Relaxed structures from a DFT study of these cases:
- Al on Ga's site with added F near the interface of amorphous HfO2 on amorphous InGaZnO4
- Al on Ga's site near the interface of amorphous HfO2 on amorphous InGaZnO4

They can include metastable forms and reference structures, such as a clean host or a free molecule. Learned potentials proposed many of the starting structures, and made any amorphous part.

A periodic cell (AlFGa19Hf40In20O160Zn20, charge +1), relaxed in r2SCAN:
261
Lattice="11 0 0 0 11 0 0 0 26.3517" pbc="T T T"
O 7.861 1.041 0.097
O 6.056 8.403 0.116
In 1.725 9.318 0.23
O 4.388 5.719 0.445
O 5.192 0.096 0.459
Ga 0.869 4.354 0.713
O 3.437 8.267 0.671
In 9.54 2.173 0.902
O 10.371 5.6 0.877
Zn 5.231 2.039 1.005
O 0.206 7.968 1.122
Zn 6.982 7.512 1.6
O 7.604 9.786 1.562
O 7.177 5.426 1.701
In 4.831 9.572 1.808
O 0.754 10.299 1.846
In 1.873 1.054 1.903
In 9.704 9.581 1.853
O 0.745 2.855 1.98
O 1.851 5.386 1.971
Zn 7.266 0.615 2.052
O 3.657 2.155 2.187
Ga 9 5.506 2.223
In 3.645 6.609 2.237
O 8.779 7.459 2.288
O 6.642 2.42 2.372
Ga 0.656 6.781 2.475
O 9.255 0.819 2.626
O 9.214 3.656 2.64
O 5.369 7.761 2.784
O 3.206 10.461 2.827
Zn 2.941 3.782 2.864
Zn 6.227 4.209 2.949
O 1.982 7.843 3.129
O 5.852 10.892 3.352
O 4.517 4.853 3.455
O 10.45 5.933 3.625
Ga 1.621 9.633 3.571
Zn 4.216 0.948 3.717
In 0.09 3.84 3.798
Zn 8.18 2.457 3.92
O 10.323 9.277 3.915
O 1.205 0.63 4.094
O 1.984 3.998 4.547
O 7.658 5.967 4.539
In 9.117 7.592 4.516
In 10.181 0.342 4.607
In 5.788 7.188 4.76
Ga 6.829 10.374 4.799
O 3.669 6.807 4.881
O 7.291 8.653 4.952
O 6.75 3.272 5.06
O 8.151 0.671 5.204
O 10.104 2.625 5.157
O 3.717 1.738 5.392
O 2.092 9.459 5.415
In 3.639 4.8 5.52
Ga 7.245 4.816 5.927
In 2.005 0.61 6.102
Zn 5.416 2.14 6.063
Ga 2.976 7.99 6.062
O 5.941 0.07 6.27
O 5.628 5.631 6.327
O 9.879 7.496 6.475
O 10.954 10.719 6.504
O 4.736 8.449 6.663
Zn 0.365 8.782 6.782
Ga 10.537 3.011 6.917
Ga 7.702 0.892 7.078
O 0.055 4.722 7.308
O 1.788 7.398 7.309
O 8.303 4.856 7.436
Ga 4.86 10.115 7.437
O 3.238 4.513 7.519
Ga 9.756 6.037 7.54
O 0.915 1.909 7.562
O 6.417 2.153 7.741
Zn 5.542 6.997 7.734
O 3.146 10.745 7.727
O 9.126 2.107 7.77
O 8.485 10.479 7.948
Zn 1.686 5.602 8.047
In 10.367 0.337 8.492
O 7.125 7.298 8.797
O 0.625 9.474 8.8
In 7.755 3.353 8.987
O 5.781 10.368 8.967
Zn 1.893 2.35 9.104
Ga 4.14 4.525 9.195
O 4.5 6.436 9.235
Zn 5.369 1.394 9.344
O 10.339 6.562 9.267
In 7.626 9.204 9.29
Ga 2.386 10.039 9.292
O 3.795 2.691 9.469
O 6.029 4.388 9.855
O 2.371 5.446 10.037
Ga 10.976 8.217 10.001
O 3.709 8.959 10.012
O 1.845 0.509 10.201
O 9.773 0.771 10.444
O 6.963 1.914 10.408
O 9.076 3.906 10.514
In 6.351 6.352 10.514
Ga 3.207 7.169 10.493
O 9.359 8.835 10.57
Ga 9.646 5.634 10.725
O 4.621 0.588 10.935
O 1.235 2.853 10.888
O 1.47 7.909 11.049
Al 4.947 9.891 11.037
O 6.721 9.477 11.207
In 7.939 0.436 11.503
Zn 0.381 0.478 11.5
In 3.163 1.869 11.499
Ga 1.698 4.49 11.579
O 8.18 6.367 11.568
O 4.649 6.766 11.826
Zn 6.676 3.138 11.88
O 0.004 5.247 11.893
O 3.494 3.974 12.018
In 9.887 3.142 12.377
In 8.73 8.39 12.554
O 0.369 9.923 12.632
O 4.292 9.436 12.655
O 8.069 2.134 12.912
Ga 4.442 5.245 12.862
Ga 1.143 8.3 12.953
F 6.15 0.509 13.14
O 6.158 4.493 13.102
O 10.901 1.541 13.174
O 8.54 10.407 13.196
O 2.791 1.063 13.363
O 2.095 6.671 13.414
O 10.479 7.459 13.372
Zn 5.582 8.331 13.439
O 1.259 3.92 13.556
Zn 7.78 5.724 13.629
O 7.236 7.577 13.711
O 9.443 4.574 13.941
Zn 10.311 10.719 14.024
Hf 0.264 5.69 14.105
Zn 3.392 10.334 14.093
Hf 1.494 2.138 14.435
Hf 7.418 0.942 14.678
O 4.279 5.53 14.686
O 1.933 8.845 14.72
O 5.718 2.296 15.195
Hf 3.034 7.143 15.263
O 4.773 8.24 15.265
Hf 5.667 4.26 15.433
O 0.667 0.277 15.479
O 8.977 10.887 15.546
O 7.364 5.197 15.585
O 8.517 2.39 15.724
O 1.681 5.669 15.818
O 2.942 2.642 15.856
O 0.208 2.784 15.94
O 10.228 6.029 15.875
O 6.114 10.857 15.868
O 3.366 10.735 16.017
Hf 9.177 4.302 16.157
Hf 10.053 1.2 16.617
Hf 4.536 1.271 16.551
Hf 1.359 9.733 16.689
Hf 5.848 9.043 16.79
O 7.536 8.08 16.926
O 2.435 7.872 17.132
O 10.831 8.286 17.117
O 5.419 4.358 17.371
Hf 0.602 6.419 17.414
Hf 1.779 3.366 17.459
O 10.878 4.349 17.63
O 8.299 4.674 17.932
O 5.081 7.42 17.907
O 10.498 10.63 17.874
O 5.852 1.498 18.086
Hf 9.069 8.804 18.127
Hf 6.746 6.14 18.194
O 9.33 2.019 18.327
O 3.483 2.305 18.282
O 2.294 10.294 18.329
O 2.108 5.168 18.539
O 1.038 1.978 18.63
O 5.117 9.929 18.556
O 7.972 10.432 18.603
Hf 3.543 8.521 19.016
Hf 5.222 3.25 19.169
O 8.12 7.237 19.203
Hf 9.818 3.833 19.295
O 10.591 6.14 19.301
Hf 9.653 0.468 19.662
Hf 2.549 0.866 19.684
O 5.835 5.339 19.741
O 1.668 7.798 19.692
Hf 6.306 0.264 19.77
O 9.985 8.905 19.99
O 6.838 2.546 20.193
O 4.554 1.285 20.395
Hf 1.387 5.785 20.357
O 8.614 4.831 20.522
O 0.497 0.196 20.621
O 2.971 9.945 20.623
O 0.427 4.051 20.707
O 4.263 7.623 20.672
O 9.664 2.261 20.785
O 4.152 3.849 20.79
Hf 9.266 6.741 20.894
O 8.1 0.198 20.959
Hf 0.794 9.143 21.043
O 2.263 2.016 21.391
O 5.977 9.933 21.467
Hf 4.672 5.735 21.595
Hf 7.571 3.565 21.751
O 0.164 7.035 21.752
Hf 0.372 2.27 21.877
O 7.899 7.836 21.878
O 2.547 5.942 21.982
Hf 4.124 2.346 22.315
O 6.506 5.206 22.306
Hf 4.17 9.23 22.255
Hf 7.893 9.79 22.411
O 2.073 8.695 22.616
O 10.055 9.568 22.582
O 4.018 0.235 22.84
O 6.167 2.444 22.892
O 8.95 5.627 22.863
O 5.083 7.385 23.105
O 4.144 4.297 23.209
O 8.719 2.893 23.288
Hf 1.523 6.96 23.443
O 0.594 0.83 23.457
O 0.409 3.419 23.525
Hf 7.252 6.723 23.56
O 8.501 0.123 24.047
O 7.247 8.765 24.13
O 3.262 2.135 24.3
Hf 9.683 4.43 24.365
Hf 10.396 10.43 24.382
O 3.959 9.273 24.515
O 6.112 0.314 24.562
Hf 7.299 2.004 24.579
O 0.086 6.035 24.605
O 2.946 6.338 24.71
Hf 4.112 0.252 24.867
O 5.876 5.835 24.894
O 0.592 8.644 24.891
Hf 1.193 2.073 25.003
Hf 3.991 4.346 25.169
O 8.476 6.347 25.267
Hf 4.568 7.423 25.314
O 8.229 3.601 25.64
O 5.565 3.074 25.741
Hf 7.252 10.028 25.781
O 10.784 0.818 25.933
O 10.74 3.349 25.924
Hf 10.143 7.283 25.873
O 9.284 9.264 25.936
O 2.257 3.693 26.015
O 2.373 0.389 26.109
Zn 6.83 4.824 26.257

A periodic cell (AlFGa19Hf40In20O160Zn20, charge +1), relaxed in r2SCAN:
261
Lattice="11 0 0 0 11 0 0 0 26.3517" pbc="T T T"
O 7.885 1.041 0.087
O 6.076 8.4 0.107
In 1.742 9.315 0.228
O 4.408 5.715 0.43
O 5.213 0.089 0.459
Ga 0.89 4.344 0.708
O 3.457 8.265 0.661
In 9.564 2.161 0.896
O 10.396 5.598 0.874
Zn 5.248 2.033 0.987
O 0.222 7.964 1.117
Zn 6.998 7.503 1.589
O 7.63 9.78 1.55
O 7.201 5.423 1.673
In 4.855 9.564 1.808
O 0.77 10.294 1.848
In 1.898 1.046 1.9
In 9.722 9.563 1.853
O 0.762 2.844 1.977
O 1.868 5.372 1.975
Zn 7.279 0.604 2.051
O 3.676 2.154 2.183
Ga 9.019 5.501 2.216
In 3.661 6.601 2.216
O 8.793 7.45 2.292
O 6.644 2.411 2.368
Ga 0.673 6.773 2.469
O 9.262 0.833 2.64
O 9.233 3.652 2.633
O 5.382 7.747 2.779
O 3.23 10.454 2.824
Zn 2.967 3.777 2.876
Zn 6.228 4.209 2.89
O 2.005 7.834 3.121
O 5.878 10.873 3.376
O 4.541 4.856 3.454
O 10.471 5.925 3.623
Ga 1.65 9.623 3.572
Zn 4.251 0.947 3.705
In 0.11 3.834 3.793
Zn 8.19 2.442 3.893
O 10.331 9.27 3.917
O 1.232 0.615 4.094
O 7.668 5.943 4.519
In 9.126 7.579 4.513
In 10.202 0.342 4.599
O 2.006 3.982 4.561
In 5.795 7.153 4.751
Ga 6.846 10.351 4.828
O 3.679 6.785 4.904
O 7.293 8.622 4.965
O 6.789 3.214 5.076
O 8.176 0.637 5.228
O 10.144 2.62 5.164
O 3.749 1.727 5.387
O 2.111 9.438 5.422
In 3.656 4.776 5.545
Ga 7.268 4.781 5.897
In 2.038 0.605 6.093
Zn 5.441 2.114 6.074
Ga 2.997 7.973 6.085
O 5.977 0.032 6.327
O 5.642 5.576 6.313
O 9.891 7.487 6.471
O 10.978 10.709 6.493
O 4.759 8.406 6.697
Zn 0.379 8.761 6.769
Ga 10.57 3.023 6.924
Ga 7.736 0.902 7.089
O 1.803 7.387 7.332
O 0.058 4.734 7.359
O 8.325 4.829 7.404
Ga 4.893 10.064 7.472
O 0.961 1.916 7.565
O 3.277 4.5 7.565
Ga 9.74 6.052 7.568
Zn 5.576 6.923 7.734
O 3.186 10.729 7.717
O 6.422 2.142 7.763
O 9.145 2.118 7.76
O 8.477 10.515 8.04
Zn 1.712 5.582 8.056
In 10.405 0.347 8.448
O 7.227 7.199 8.694
O 0.601 9.469 8.796
In 7.765 3.4 8.97
Zn 1.949 2.32 9.128
O 5.791 10.258 9.055
Ga 2.361 10.012 9.243
Ga 4.179 4.524 9.262
O 4.532 6.424 9.272
O 10.308 6.599 9.292
In 7.633 9.11 9.271
Zn 5.416 1.362 9.356
O 3.869 2.678 9.518
O 3.625 8.879 9.939
O 6.085 4.433 10.007
Ga 10.942 8.253 10.033
O 2.398 5.394 10.079
O 1.939 0.49 10.187
O 9.98 0.88 10.388
O 7.009 1.916 10.368
O 9.077 3.91 10.525
Ga 3.16 7.122 10.519
In 6.355 6.521 10.554
O 9.314 8.909 10.576
Ga 9.643 5.637 10.739
O 4.668 0.479 10.896
O 1.317 2.8 10.924
Al 4.91 9.749 10.896
O 1.422 7.868 11.067
O 6.411 8.735 11.095
In 8.222 0.652 11.425
Zn 0.53 0.528 11.523
In 3.277 1.825 11.528
Ga 1.72 4.439 11.634
O 8.208 6.379 11.61
Zn 6.735 3.269 11.8
O 0.009 5.218 11.9
O 4.564 6.742 11.895
O 3.511 3.919 12.097
In 9.946 3.228 12.437
In 8.697 8.376 12.559
O 4.258 9.466 12.587
O 0.307 9.909 12.568
O 8.102 2.229 12.876
Ga 4.457 5.209 12.906
Ga 1.106 8.311 12.958
O 8.34 10.412 13.017
F 6.034 0.716 13.101
O 10.86 1.524 13.158
O 6.187 4.512 13.169
O 2.738 1.019 13.349
Zn 5.557 8.278 13.256
O 2.061 6.668 13.433
O 10.45 7.461 13.39
O 1.199 3.892 13.58
Zn 7.778 5.767 13.7
O 7.211 7.612 13.78
Zn 10.218 10.713 13.917
O 9.424 4.616 13.989
Hf 0.259 5.705 14.143
Zn 3.41 10.313 14.079
Hf 1.451 2.084 14.464
Hf 7.336 0.984 14.608
O 4.266 5.508 14.73
O 1.915 8.858 14.695
O 4.77 8.258 15.133
O 5.656 2.31 15.209
Hf 3.034 7.149 15.247
Hf 5.697 4.272 15.443
O 8.921 10.903 15.4
O 0.653 0.31 15.493
O 8.422 2.408 15.708
O 7.37 5.254 15.681
O 1.681 5.675 15.824
O 6.089 10.864 15.825
O 2.875 2.592 15.869
O 0.104 2.793 15.918
O 10.229 6.034 15.914
O 3.363 10.707 15.997
Hf 9.203 4.275 16.183
Hf 9.971 1.166 16.542
Hf 4.518 1.255 16.553
Hf 5.843 9.026 16.703
Hf 1.349 9.76 16.667
O 7.539 8.092 16.9
O 2.446 7.889 17.107
O 10.842 8.292 17.112
O 5.414 4.344 17.376
Hf 0.622 6.435 17.427
Hf 1.772 3.363 17.476
O 10.904 4.351 17.637
O 5.079 7.405 17.815
O 10.486 10.633 17.824
O 8.322 4.644 17.961
O 5.854 1.485 18.073
Hf 6.773 6.12 18.137
Hf 9.072 8.796 18.113
O 9.348 2.018 18.289
O 3.489 2.299 18.278
O 2.299 10.316 18.307
O 2.133 5.159 18.543
O 5.137 9.909 18.499
O 7.992 10.438 18.578
O 1.045 2.017 18.695
Hf 3.56 8.521 18.978
Hf 5.237 3.243 19.159
O 8.138 7.217 19.17
Hf 9.844 3.816 19.295
O 10.611 6.132 19.301
Hf 9.675 0.469 19.626
Hf 6.327 0.25 19.742
Hf 2.565 0.866 19.686
O 5.86 5.34 19.709
O 1.68 7.792 19.66
O 9.998 8.899 19.97
O 6.857 2.532 20.174
O 4.572 1.276 20.384
Hf 1.409 5.778 20.357
O 8.648 4.818 20.534
O 0.514 0.181 20.605
O 4.287 7.617 20.626
O 2.995 9.935 20.594
O 0.445 4.056 20.727
O 9.688 2.247 20.763
O 4.175 3.845 20.782
O 8.124 0.191 20.933
Hf 9.282 6.736 20.878
Hf 0.81 9.133 21.021
O 2.283 2.007 21.398
O 5.995 9.927 21.437
Hf 4.7 5.738 21.568
Hf 7.579 3.553 21.732
O 0.184 7.037 21.739
Hf 0.389 2.261 21.866
O 7.912 7.836 21.853
O 2.577 5.952 21.971
Hf 4.191 9.227 22.23
Hf 4.145 2.342 22.309
O 6.53 5.203 22.288
Hf 7.916 9.79 22.389
O 2.093 8.697 22.594
O 10.071 9.56 22.57
O 4.041 0.227 22.829
O 6.188 2.434 22.884
O 8.976 5.646 22.863
O 5.1 7.385 23.074
O 4.166 4.293 23.198
O 8.743 2.893 23.262
O 0.612 0.823 23.449
Hf 1.546 6.966 23.433
O 0.429 3.409 23.52
Hf 7.273 6.726 23.543
O 8.522 0.124 24.031
O 7.266 8.766 24.112
O 3.284 2.125 24.293
Hf 9.71 4.423 24.345
Hf 10.414 10.422 24.369
O 3.978 9.266 24.499
O 6.132 0.312 24.561
Hf 7.327 1.997 24.566
O 0.11 6.03 24.593
O 2.966 6.339 24.698
Hf 4.134 0.241 24.856
O 5.896 5.841 24.872
O 0.618 8.638 24.881
Hf 1.215 2.065 24.995
Hf 4.011 4.344 25.158
O 8.493 6.35 25.263
Hf 4.588 7.423 25.3
O 8.252 3.599 25.613
O 5.587 3.075 25.73
Hf 7.276 10.023 25.773
O 10.807 0.809 25.925
O 10.759 3.343 25.918
Hf 10.165 7.275 25.861
O 9.306 9.257 25.921
O 2.277 3.688 26.006
O 2.396 0.382 26.104
Zn 6.862 4.83 26.225

A periodic cell (AlFGa19Hf40In20O160Zn20, charge +1), relaxed in r2SCAN:
261
Lattice="11 0 0 0 11 0 0 0 26.3517" pbc="T T T"
O 7.883 1.065 0.092
O 6.075 8.421 0.107
In 1.74 9.336 0.228
O 4.404 5.738 0.432
O 5.213 0.109 0.462
Ga 0.884 4.365 0.708
O 3.455 8.288 0.664
In 9.567 2.177 0.903
O 10.391 5.617 0.872
Zn 5.249 2.053 0.991
O 0.22 7.984 1.118
Zn 7 7.528 1.589
O 7.628 9.801 1.552
O 7.201 5.446 1.671
In 4.855 9.586 1.812
O 0.77 10.315 1.85
In 1.898 1.067 1.903
In 9.721 9.583 1.856
O 0.756 2.864 1.977
O 1.867 5.395 1.97
Zn 7.28 0.625 2.058
O 3.676 2.174 2.185
Ga 9.018 5.519 2.219
In 3.66 6.626 2.22
O 8.793 7.47 2.296
O 6.64 2.43 2.38
Ga 0.672 6.793 2.47
O 9.263 0.848 2.642
O 9.228 3.67 2.638
O 5.384 7.769 2.778
O 3.23 10.479 2.827
Zn 2.964 3.802 2.864
Zn 6.228 4.233 2.885
O 2.003 7.855 3.122
O 4.541 4.875 3.448
O 5.879 10.893 3.381
O 10.471 5.943 3.623
Ga 1.649 9.646 3.572
Zn 4.254 0.972 3.709
In 0.107 3.849 3.799
Zn 8.184 2.467 3.908
O 10.332 9.289 3.917
O 1.23 0.641 4.095
O 7.669 5.955 4.524
In 9.127 7.596 4.516
In 10.201 0.362 4.6
O 2.007 4.001 4.551
In 5.8 7.17 4.749
Ga 6.846 10.37 4.834
O 3.681 6.805 4.897
O 7.295 8.641 4.966
O 6.788 3.225 5.102
O 8.178 0.654 5.237
O 10.138 2.643 5.174
O 3.753 1.747 5.395
O 2.118 9.463 5.418
In 3.658 4.793 5.533
Ga 7.269 4.798 5.911
In 2.039 0.628 6.094
Zn 5.44 2.131 6.101
Ga 3 7.995 6.077
O 5.979 0.051 6.335
O 5.638 5.593 6.308
O 9.89 7.508 6.473
O 10.982 10.719 6.488
O 4.761 8.43 6.689
Zn 0.382 8.774 6.772
Ga 10.553 3.054 6.939
Ga 7.739 0.924 7.099
O 1.809 7.41 7.327
O 0.061 4.762 7.361
O 8.339 4.83 7.406
O 3.27 4.51 7.548
Ga 4.891 10.084 7.473
O 0.953 1.936 7.568
Ga 9.733 6.073 7.572
Zn 5.567 6.941 7.727
O 3.184 10.745 7.719
O 6.423 2.144 7.795
O 9.139 2.132 7.771
Zn 1.714 5.605 8.056
O 8.475 10.539 8.061
In 10.412 0.369 8.43
O 7.235 7.202 8.661
O 0.601 9.494 8.803
In 7.754 3.421 9.02
Zn 1.939 2.34 9.136
O 5.788 10.262 9.063
Ga 4.202 4.535 9.214
Ga 2.363 10.027 9.244
O 4.505 6.465 9.256
O 10.306 6.643 9.29
In 7.631 9.104 9.255
Zn 5.429 1.384 9.376
O 3.861 2.685 9.517
O 6.056 4.469 9.864
Ga 10.931 8.288 10.046
O 3.615 8.9 9.962
O 2.396 5.409 10.071
O 1.964 0.503 10.202
O 10.041 0.899 10.377
O 7.021 1.927 10.427
O 9.19 3.904 10.457
In 6.355 6.498 10.52
Ga 3.156 7.133 10.513
O 9.295 8.948 10.587
Ga 9.668 5.642 10.724
O 4.691 0.487 10.907
O 1.304 2.818 10.93
Al 4.931 9.753 10.88
O 1.415 7.892 11.073
O 6.407 8.701 11.069
In 8.305 0.621 11.392
Zn 0.568 0.498 11.536
In 3.28 1.829 11.529
Ga 1.735 4.459 11.623
O 8.21 6.362 11.578
O 0.032 5.245 11.898
O 4.57 6.737 11.893
Zn 6.626 2.969 12.046
O 3.511 3.916 12.099
In 10.017 3.218 12.379
In 8.67 8.372 12.561
O 4.336 9.52 12.601
O 0.222 9.884 12.554
O 8.237 2.163 12.897
Ga 4.475 5.197 12.894
Ga 1.071 8.307 12.962
O 8.187 10.403 13.006
F 5.962 1.152 13.059
O 10.898 1.503 13.148
O 6.178 4.447 13.169
Zn 5.56 8.248 13.242
O 2.741 1.01 13.346
O 2.046 6.673 13.428
O 10.422 7.45 13.392
O 1.199 3.885 13.575
Zn 7.789 5.705 13.639
O 7.197 7.548 13.758
Zn 10.185 10.728 13.906
O 9.438 4.587 13.967
Hf 0.253 5.695 14.133
Zn 3.418 10.31 14.087
Hf 1.455 2.08 14.465
Hf 7.339 1.026 14.611
O 4.265 5.525 14.711
O 1.911 8.873 14.671
O 4.764 8.259 15.119
Hf 3.022 7.154 15.231
O 5.668 2.341 15.283
O 8.923 10.919 15.375
O 0.657 0.318 15.501
Hf 5.681 4.299 15.47
O 7.376 5.237 15.644
O 8.411 2.402 15.72
O 1.679 5.677 15.819
O 6.074 10.868 15.768
O 2.878 2.591 15.875
O 0.1 2.799 15.914
O 10.223 6.033 15.904
O 3.363 10.7 16.005
Hf 9.196 4.281 16.172
Hf 9.975 1.172 16.54
Hf 4.511 1.257 16.572
Hf 5.832 9.041 16.688
Hf 1.349 9.769 16.667
O 7.534 8.12 16.893
O 2.442 7.9 17.095
O 10.835 8.3 17.105
O 5.414 4.394 17.403
Hf 0.613 6.441 17.417
Hf 1.766 3.372 17.475
O 10.899 4.361 17.634
O 5.078 7.428 17.818
O 10.48 10.641 17.824
O 8.316 4.67 17.951
O 5.858 1.504 18.077
Hf 9.069 8.815 18.11
Hf 6.762 6.142 18.162
O 9.35 2.034 18.284
O 3.489 2.316 18.283
O 2.289 10.33 18.311
O 2.127 5.173 18.539
O 5.129 9.939 18.478
O 7.99 10.458 18.576
O 1.044 2.025 18.691
Hf 3.556 8.541 18.977
Hf 5.234 3.259 19.166
O 8.134 7.244 19.174
Hf 9.835 3.836 19.29
O 10.607 6.151 19.296
Hf 9.673 0.488 19.626
Hf 6.327 0.269 19.741
Hf 2.562 0.883 19.69
O 5.86 5.368 19.734
O 1.681 7.811 19.659
O 9.996 8.918 19.97
O 6.857 2.557 20.178
O 4.572 1.297 20.388
Hf 1.405 5.797 20.352
O 8.641 4.842 20.529
O 0.511 0.2 20.606
O 4.285 7.639 20.626
O 2.997 9.956 20.593
O 0.439 4.075 20.723
O 9.686 2.267 20.758
O 4.173 3.865 20.786
O 8.121 0.21 20.932
Hf 9.281 6.757 20.877
Hf 0.807 9.151 21.018
O 2.28 2.027 21.399
O 5.993 9.944 21.433
Hf 4.695 5.76 21.576
Hf 7.578 3.579 21.737
O 0.182 7.057 21.737
Hf 0.384 2.283 21.866
O 7.912 7.856 21.856
O 2.571 5.97 21.969
Hf 4.189 9.248 22.23
Hf 4.143 2.361 22.311
O 6.525 5.223 22.3
Hf 7.914 9.81 22.389
O 2.091 8.717 22.592
O 10.066 9.58 22.571
O 4.04 0.247 22.831
O 6.186 2.458 22.887
O 8.971 5.661 22.86
O 5.096 7.406 23.076
O 4.161 4.313 23.201
O 8.745 2.909 23.26
O 0.608 0.844 23.449
Hf 1.543 6.986 23.432
O 0.429 3.43 23.519
Hf 7.271 6.748 23.546
O 8.519 0.144 24.033
O 7.26 8.79 24.113
O 3.281 2.146 24.296
Hf 9.708 4.443 24.343
Hf 10.412 10.443 24.37
O 3.974 9.287 24.501
O 6.129 0.335 24.564
Hf 7.328 2.018 24.565
O 0.107 6.051 24.592
O 2.963 6.36 24.699
Hf 4.131 0.262 24.858
O 5.892 5.864 24.876
O 0.616 8.659 24.881
Hf 1.212 2.085 24.996
Hf 4.007 4.364 25.161
O 8.491 6.375 25.261
Hf 4.584 7.445 25.303
O 8.246 3.625 25.607
O 5.583 3.099 25.736
Hf 7.274 10.045 25.775
O 10.806 0.827 25.927
O 10.754 3.361 25.918
Hf 10.164 7.296 25.861
O 9.304 9.278 25.922
O 2.272 3.709 26.008
O 2.394 0.403 26.106
Zn 6.858 4.851 26.226
